DFT results

| formula | case | functional | remark | result |
|---|---|---|---|---|
| decomposition of N₂O* to NO* + N* over Mo(110) in the presence of coadsorbed cyclopentadienyl (Cp) at 2.3 nm⁻² | cell cross-section 1.75 nm^2 | harmonic transition-state theory on optB88-vdW//rev-vdW-DF2 | the same calculation in rev-vdW-DF2 missed its lab check on clean surfaces' barriers | log10(k_rev/s⁻¹) at 300 °C, per site at unit coverages -8.3; common logarithm of the reaction probability per surface collision from the gas phase at 300 °C, layer blocking not included 0.0 |
| surface reaction SiH₂I₂* → SiHI₂* + H* on CsCl-type RuSi (110), Ru/Si-terminated, carrying 14.4 Si per nm² beforehand | cell cross-section 0.97 nm^2 | harmonic transition-state theory on RPBE//rev-vdW-DF2 | the surface itself rearranges | log10(k_rev/s⁻¹) at 300 °C, per site at unit coverages 2.8; log10 of the reaction probability per incident gas molecule at 300 °C -11.9 |
| reaction Al(EtCp)I2* → Al(EtCp)I* + I* on Al-terminated Ni2Al3(10-11) | - | harmonic transition-state theory on RPBE//rev-vdW-DF2 | - | log10(k_rev/s⁻¹) at 300 °C, per site at unit coverages 7.9; log10 of the reaction probability per incident gas molecule at 300 °C 0.0 |
| reaction Ir(MeCp)* + O* → Ir(cyclo[C(CH2)CHCHCHCH])* + OH* on Ir(211) | - | harmonic transition-state theory on RPBE//rev-vdW-DF2 | an adsorbate's ring lies on the surface, and has nearly left its metal | log10(k_rev/s⁻¹) at 300 °C, per site at unit coverages 2.0 |
| the reaction Ru(cyclo[CCHCHCHCH])(C2H5)(CO)2* → Ru(C2H5)(CO)2* + cyclo[CCHCHCHCH]* on Ru(10-11) | - | harmonic transition-state theory on rev-vdW-DF2 | this method missed its lab check on barriers | log10(k_rev/s⁻¹) at 300 °C, per site at unit coverages 6.3 |
| SiH₃Cl* scission to SiH₃* + Cl* on Si-terminated PtSi (011) (axis convention b < a < c) precovered by 5.1 F nm⁻² | cell cross-section 1.58 nm^2 | harmonic transition-state theory on RPBE//rev-vdW-DF2 | the surface itself rearranges; the layer rearranges into a higher form than its reference, and a lower one may exist | log10(k_rev/s⁻¹) at 300 °C, per site at unit coverages 0.1 |
| reaction Ni(CH2CHCH2)(Cp)* → Ni(cyclo[CCHCHCHCH])(CH2CHCH2)* + H* on Ni/Si-terminated NiSi(010) (axes b < a < c) | - | harmonic transition-state theory on rev-vdW-DF2 | this method missed its lab check on barriers; an adsorbate's ring lies on the surface, and has nearly left its metal; the barrier may be far too high, as the path may not begin at the reactant's lowest pose | log10(k_rev/s⁻¹) at 300 °C, per site at unit coverages -2.9 |
| SiH₂(CH₃)₂(ads) → SiH(CH₃)₂(ads) + H(ads) on the Pt(111) surface | - | harmonic transition-state theory on rev-vdW-DF2 | this method missed its lab check on barriers; it probably has a faster way to split; no saddle was found on the path; a reactant or product has no intact minimum | log10(k_rev/s⁻¹) at 300 °C, per site at unit coverages 0.1 |
| surface reaction CH₂C* → CH₂* + C* on HfSi(210) terminated by silicon (axes b < c < a) | - | harmonic transition-state theory on RPBE//rev-vdW-DF2 | the surface itself rearranges | log10(k_rev/s⁻¹) at 300 °C, per site at unit coverages 1.2 |
| reaction AlCpCl* → AlCl* + (Cp)* on Al-terminated NiAl(100) | - | harmonic transition-state theory on r2SCAN+rVV10//rev-vdW-DF2 | the same calculation in rev-vdW-DF2 missed its lab check on barriers | log10(k_rev/s⁻¹) at 300 °C, per site at unit coverages -5.3 |
| Mo(NH₂)(CO)₄* → Mo(CO)₄* + NH₂* on the Mo/N-terminated β-Mo₂N(001) surface | - | harmonic transition-state theory on optB88-vdW//rev-vdW-DF2 | the same calculation in rev-vdW-DF2 missed its lab check on barriers; a bond is so stretched that an adsorbate may be little more than its pieces; a ligand is bound by another atom than usual | log10(k_rev/s⁻¹) at 300 °C, per site at unit coverages 10.4 |
| bond-breaking step Al(C₂H₅)₃I* → Al(C₂H₅)₂I* + C₂H₅* on the Al/Cu-terminated (101) slab of θ-CuAl₂ | - | harmonic transition-state theory on r2SCAN+rVV10//rev-vdW-DF2 | the same calculation in rev-vdW-DF2 missed its lab check on barriers; a bond is so stretched that an adsorbate may be little more than its pieces; the surface itself rearranges; the barrier may be too low, as DFT didn't follow the whole path | log10(k_rev/s⁻¹) at 300 °C, per site at unit coverages -3.3 |
| the reaction Ru(CH3CH(CH2)CH3)Cl(CO)3* → RuCl(CO)3* + CH3CH(CH2)CH3* on Al/Ru-terminated RuAl(110) | - | harmonic transition-state theory on optB88-vdW//rev-vdW-DF2 | the same calculation in rev-vdW-DF2 missed its lab check on barriers; only an estimate, as no saddle converged | log10(k_rev/s⁻¹) at 300 °C, per site at unit coverages -4.6 |
| the reaction MoCl4* + SiI3* → MoCl3* + SiClI3* on Si-terminated Mo5Si3(110) | - | harmonic transition-state theory on RPBE//rev-vdW-DF2 | close to its periodic image, so may depend on the cell's size; the barrier may be far too high, as the path may not begin at the reactant's lowest pose; the path may not begin at the reactant's pose; only an estimate, as no saddle converged; further bonds break past the saddle | log10(k_rev/s⁻¹) at 300 °C, per site at unit coverages -12.2 |
| the reaction Si3H8* → SiH3SiH2* + SiH3* on Si-terminated tetragonal MoSi2(112) precovered with 8.1 Cl per nm² | 1.24 nm² cell | harmonic transition-state theory on r2SCAN+rVV10//rev-vdW-DF2 | the same calculation in rev-vdW-DF2 missed its lab check on clean surfaces' barriers; the surface itself rearranges; the layer rearranges into a higher form than its reference, and a lower one may exist; the layer has a lower arrangement that the search missed; may include a further rebuilding of the surface; DFT didn't follow the whole path | log10(k_rev/s⁻¹) at 300 °C, per site at unit coverages -4.4 |
| reaction Rh(MeCp)(chd)* → Rh(MeCp)* + chd* on Rh(100) | chd: 1,3-cyclohexadiene | harmonic transition-state theory on optB88-vdW//rev-vdW-DF2 | the same calculation in rev-vdW-DF2 missed its lab check on barriers; a ligand is bound by another atom than usual; an adsorbate's ring lies on the surface, and has nearly left its metal; the path may rise further; only an estimate, as no saddle converged | log10(k_rev/s⁻¹) at 300 °C, per site at unit coverages -15.5 |
| SiH₂Cl₂* dissociation to SiHCl₂* + H* on the Co/Si termination of CoSi(100), EtCp-precovered at 1.9 nm⁻² | cell cross-section 1.56 nm^2 | harmonic transition-state theory on r2SCAN+rVV10//rev-vdW-DF2 | the same calculation in rev-vdW-DF2 missed its lab check on clean surfaces' barriers; the slab's lower magnetic state isn't used | log10(k_rev/s⁻¹) at 300 °C, per site at unit coverages 11.6; common logarithm of the reaction probability per surface collision from the gas phase at 300 °C, layer blocking not included 0.0 |
| reaction Zr(N(CH3)2)3(Cp)* + H* → Zr(N(CH3)2)3* + CpH* on Al-terminated D023-ZrAl3(110) | - | harmonic transition-state theory on r2SCAN+rVV10//rev-vdW-DF2 | the same calculation in rev-vdW-DF2 missed its lab check on barriers; a lower path, on which other bonds change too, may exist | log10(k_rev/s⁻¹) at 300 °C, per site at unit coverages -2.9 |
| the reaction WCl5* + Si* → WCl4* + SiCl* on Si-terminated tetragonal WSi2(112) precovered with 14.5 Si per nm² | 1.24 nm² cell | harmonic transition-state theory on r2SCAN+rVV10//rev-vdW-DF2 | the same calculation in rev-vdW-DF2 missed its lab check on clean surfaces' barriers; the surface itself rearranges; an adsorbed state may be short-lived; the layer rearranges into a lower form than its reference; the barrier may be too high, as the path starts above the reactants' lowest state; the search may have missed a lower arrangement of the layer; the path may rise further; only an estimate, as no saddle converged; further bonds break past the saddle | log10(k_rev/s⁻¹) at 300 °C, per site at unit coverages -11.3 |
| elementary step Co(CH₂CHCH₂)(CO)₃* → Co(CH₂CHCH₂)(CO)₂* + CO* on CoSi₂(110) with mixed Co/Si termination | - | harmonic transition-state theory on RPBE//rev-vdW-DF2 | DFT didn't follow the whole path | log10(k_rev/s⁻¹) at 300 °C, per site at unit coverages -8.3; log10 of the reaction probability per incident gas molecule at 300 °C -11.7 |
| the reaction Si2H6* → SiH3SiH2* + H* on Si-terminated NbSi2(10-12) precovered with 5.2 I per nm² | 1.53 nm² cell | harmonic transition-state theory on RPBE//rev-vdW-DF2 | the layer rearranges into a higher form than its reference, and a lower one may exist; no saddle, as the path falls straight to the products | log10(k_rev/s⁻¹) at 300 °C, per site at unit coverages 6.8 |
| the reaction SiH2Cl2* → SiHCl2* + H* on Si-terminated MnP-type RhSi(011) (axes b < a < c) precovered with 12.6 Si per nm² | 1.58 nm² cell | harmonic transition-state theory on RPBE//rev-vdW-DF2 | the search may have missed a lower arrangement of the layer | log10(k_rev/s⁻¹) at 300 °C, per site at unit coverages 0.9; log10 of the reaction probability per incident gas molecule at 300 °C -11.5 |
| reaction Si2Cl6* → 2 SiCl3* on Ni-terminated δ-Ni2Si(100) (axes b < a < c) precovered with 13.4 Si per nm² | cell cross-section 1.05 nm^2 | harmonic transition-state theory on optB88-vdW//rev-vdW-DF2 | the same calculation in rev-vdW-DF2 missed its lab check on clean surfaces' barriers; the surface itself rearranges; a lower path, on which other bonds change too, may exist; only an estimate, as no saddle converged | log10(k_rev/s⁻¹) at 300 °C, per site at unit coverages -7.6 |
| the reaction Hf(cyclo[C(CH2)CHCHCHCH])(MeCp)* → Hf(MeCp)* + cyclo[C(CH2)CHCHCHCH]* on Hf/N-terminated HfN(100) | - | harmonic transition-state theory on r2SCAN+rVV10//rev-vdW-DF2 | the same calculation in rev-vdW-DF2 missed its lab check on barriers; the barrier may be far too high, as the path may not begin at the reactant's lowest pose; DFT didn't follow the whole path | log10(k_rev/s⁻¹) at 300 °C, per site at unit coverages 4.8 |
| the reaction SiClI2* → SiI2* + Cl* on Si-terminated C49-TiSi2(021) (axes a < c < b) | - | harmonic transition-state theory on rev-vdW-DF2 | this method missed its lab check on barriers; an adsorbate has partly split; the surface itself rearranges | log10(k_rev/s⁻¹) at 300 °C, per site at unit coverages 4.4 |
| reaction CH₄* → CH₃* + H* on Si-terminated Mo₃Si(110) precovered with 7.4 CH₃ per nm² | cell cross-section 1.35 nm^2 | harmonic transition-state theory on RPBE//rev-vdW-DF2 | the layer rearranges into a lower form than its reference; the layer has a lower arrangement that the search missed; the barrier may be too high, as the path starts above the reactants' lowest state; the layer rearranges into a higher form than its reference, and a lower one may exist | log10(k_rev/s⁻¹) at 300 °C, per site at unit coverages 9.3 |
| elementary step SiH₄* → SiH₃* + H* on the Si termination of TaSi₂(101̄2) at 6.5 nm⁻² I precoverage | cell cross-section 1.53 nm^2 | harmonic transition-state theory on rev-vdW-DF2 | this method missed its lab check on clean surfaces' barriers; the surface itself rearranges; the layer rearranges into a higher form than its reference, and a lower one may exist; an adsorbed state may be short-lived; the barrier may be far too high, as the path may not begin at the reactant's lowest pose; the search may have missed a lower arrangement of the layer; getting through the layer probably has a higher barrier | log10(k_rev/s⁻¹) at 300 °C, per site at unit coverages 10.1 |
| reaction TiCl* → Ti* + Cl* on Al-terminated Al₃Ti(110) precovered with 5.7 Al(CH₃) per nm² | cell cross-section 1.4 nm^2 | harmonic transition-state theory on optB88-vdW//rev-vdW-DF2 | the same calculation in rev-vdW-DF2 missed its lab check on clean surfaces' barriers; the layer rearranges into a lower form than its reference; an adsorbed state may be short-lived; the layer has a lower arrangement that the search missed; the search may have missed a lower arrangement of the layer; no saddle, and the path may rise further | log10(k_rev/s⁻¹) at 300 °C, per site at unit coverages 7.0 |
| reaction Cu(hfac)(cod)* + O* → Cu(cod)* + CF3C(O)2CHC(CF3)O* on Cu(111) | cod: 1,5-cyclooctadiene, hfac: hexafluoroacetylacetonate | harmonic transition-state theory on r2SCAN+rVV10//rev-vdW-DF2 | the same calculation in rev-vdW-DF2 missed its lab check on barriers; the saddle is only one stage's, and another may be higher; DFT didn't follow the whole path | log10(k_rev/s⁻¹) at 300 °C, per site at unit coverages 9.0 |
| Ta(CH₃O)₄(NH₂)(ads) → Ta(CH₃O)₄(NH)(ads) + H(ads) on ε-TaN(101̄1) (N termination) | - | harmonic transition-state theory on r2SCAN+rVV10//rev-vdW-DF2 | the same calculation in rev-vdW-DF2 missed its lab check on barriers | log10(k_rev/s⁻¹) at 300 °C, per site at unit coverages -5.5 |
| the reaction Co(tmeda)(C2H5)Cl* + H* → Co(tmeda)Cl* + C2H6* on Co(0001) | tmeda: tetramethylethylenediamine | harmonic transition-state theory on rev-vdW-DF2 | this method missed its lab check on barriers; a pose with a barely broken bond is lower; the barrier may be far too high, as the path may not begin at the reactant's lowest pose; further bonds break past the saddle | log10(k_rev/s⁻¹) at 300 °C, per site at unit coverages -6.4 |
| bond scission in SiHI₂* yielding SiHI* + I* on Si-terminated TiSi(210) (axes chosen so that b < c < a) | - | harmonic transition-state theory on rev-vdW-DF2 | this method missed its lab check on barriers; no saddle, as the path falls straight to the products | log10(k_rev/s⁻¹) at 300 °C, per site at unit coverages 11.4 |